compound & space group & system & measured & method & remark & result \\
\hline
In3GaN4 & P3m1 & - & - & SCAN & - & calculated maximum gap around the Fermi energy 0.221 eV; calculated energy separation between the highest filled and lowest empty states 0.221 eV \\
ordered Si1.5Ge1.5N4 & C2, No. 5 & - & - & SevenNet-0 (machine-learned potential) & - & Voigt–Reuss–Hill shear modulus 114.2 GPa; Hill-averaged Young's modulus 292.2 GPa; largest normal-mode wavenumber at the simulation cell's Brillouin-zone center 894.8 cm^-1; formation energy referenced to the I-43d phases of Si3N4 and Ge3N4 4.423 meV per atom; ν (Hill average) 0.279; hardness (Vickers, empirical estimate) 17.25 GPa \\
wolframite-type ScTaO4 & - & - & - & PBE & - & calculated minimum direct band gap 4.142 eV \\
InP & - & (110)-oriented slab, about 13 Å thick, with antimony in place of the outermost phosphorus & - & HSE06@PBE & - & ionization energy 4.6 eV \\
HfZrTi2VN5 & Imm2, No. 44 & - & - & r2SCAN & doubtful: it includes the strain energy of another functional's geometry & ΔH_f -1.7 eV/atom \\
NbC & F-43m & - & NbC (Fm-3m): formation enthalpy -134.9 kJ/mol, or -0.6991 eV/atom (298 K) & SCAN & doubtful: it includes the strain energy of another functional's geometry & ΔH_f -0.1 eV/atom \\
VCoSi & Pnma, No. 62 & (010) surface, thickness t = 7.1 Å & - & r2SCAN & - & vacuum work function 4.8 eV \\
In2Ga2Te3S & R3m & - & - & PBE+D3(BJ) & - & second-order elastic constant C33 37.17 GPa; second-order elastic constant C44 13.14 GPa; largest normal-mode wavenumber at the simulation cell's Brillouin-zone center 245.1 cm^-1; ν (Hill average) 0.255 \\
Ga4AlP5 & I-4 & (100) surface, 13.1 Å film & - & PBE+D3 & - & ionization energy 4.5 eV \\
Zr4C3N & Pm-3m, No. 221 & - & - & PW91 & - & ΔH_f -1.2 eV/atom \\
AlBN2 & - & (11-20)-oriented slab, film thickness ~7 Å, plane indexed on the ordered lattice, In replacing the outermost Al atoms & - & PBE0@PBE & - & calculated minimum direct band gap 2.664 eV \\
SrFe4Sb12 & Im-3 & Ru substituting for Fe, 25% Ru & - & AM05 & doubtful & density of states within about 0.4 eV of the Fermi energy 0.519 states/eV per atom; DOS spin polarization near E_F -58.09 % \\
quasi-skutterudite Ca3Rh4Sn13 & - & Pb dopant on a Sn site (12-fold site), substitution level 1/26 & - & PBE & doubtful: it includes the strain energy of another functional's geometry & energy of substitution 0.1 eV \\
AlCo & P-6m2, No. 187 & (11-20) surface, thickness t = 5.4 Å & - & PBEsol & - & net magnetic moment μ 0.3 μB per atom \\
Sn3GeSSe7 & Pm & sheet, 2 layers & - & PBE+D3(BJ) & - & average nearest-neighbor distance ⟨d_NN⟩ 2.630 Å; thickness d from the bottommost to the topmost atom 9.356 Å; average layer-to-layer distance 5.984 Å \\
ordered Bi2Se1.5Te1.5 & P2/m, No. 10 & free-standing 2D crystal, 1L nanosheet & - & HSE06 & - & calculated minimum direct band gap 1.808 eV \\
CuNiAl & I4mm & (100) surface, 4.4 Å film & - & PET-OMat-S (machine-learned potential) & - & surface energy per unit area 2.0 J m-2 \\
HfTi2Si3C6 & P31m & neutral Ti vacancy, 36-atom cell, from the pure elements & - & PBE & - & defect formation energy 7.3 eV \\
Sr4Ca4Sn3Ge & Pm & - & - & revTPSS & doubtful: it includes the strain energy of another functional's geometry & ΔH_f -0.7 eV/atom \\
TaMoS3Te & P3m1, No. 156 & neutral S-site vacancy (site 3 of 3), 24-atom supercell & - & PBE+D3(BJ) & - & mean radial shift ⟨Δr⟩ of the defect's first neighbours (negative if inward) -0.016 Å; maximum displacement of a host atom from its unrelaxed position 0.054 Å \\
ordered Sc0.5In0.5N & C2/m, No. 12 & - & - & PET-MAD-S 1.6+D3(BJ) (machine-learned potential) & - & bulk modulus K 199 GPa \\
monoclinic HfO2 & P21/c, No. 14 & (010) surface, thickness t = 5.2 Å & bulk HfO2 (monoclinic, P21/c): band gap 6.0 eV (approximate) & PBE & - & calculated band gap E_g 2.0 eV \\
anti-CdI2-type Ta2C & - & (10-10) surface, thickness t = 5.4 Å & - & LDA & - & density of states within about 0.2 eV of the Fermi energy 0.879 states/eV per atom \\
SnSSe & P21/m, No. 11 & P dopant on a Se site, substitution level 1/8 & - & r²SCAN+rVV10 & - & net spin magnetization integrated over the cell 1 μB; largest on-site spin moment 0.283 μB \\
NiFe & Pmma, No. 51 & (001) surface, thickness t = 4.3 Å & - & r2SCAN & - & surface energy per unit area 2.1 J m-2 \\
rutile GeO2 & - & (100) surface, thickness t = 8.9 Å & - & HSE06@PBE & - & E_vac − E_CBM 6.0 eV \\
Si2CGe & P63mc, No. 186 & (11-20) surface, thickness t = 3.4 Å & - & PBEsol & - & calculated band gap E_g 0.0 eV \\
15R-ZnS & R3m & (11-20) surface, 5.8 Å film & ZnS (phase not stated): ionisation energy 7.5 eV & PBE & - & ionization energy 6.2 eV \\
ordered GaTe0.25Se0.75 & P2/m, No. 10 & - & - & LDA & - & calculated band gap E_g 0.5 eV \\
Ga5P2As2Sb & Imm2 & (100) surface, 8.0 Å film & - & PBEsol & - & E_vac − E_CBM 4.1 eV \\
HfIr3CoRh2As4 & Pm, No. 6 & - & - & PBE & - & calculated band gap E_g 0.0 eV \\
ordered Mg0.5Zn0.5O & P3m1, No. 156 & neutral antisite Mg on the Zn sublattice, 36-atom supercell & Mg0.5Zn0.5O (alloy): band gap 4.5 eV (film, metastable solid solution) & B3LYP+D4 & - & calculated maximum gap around the Fermi energy 4.110 eV; calculated energy separation between the highest filled and lowest empty states 4.110 eV \\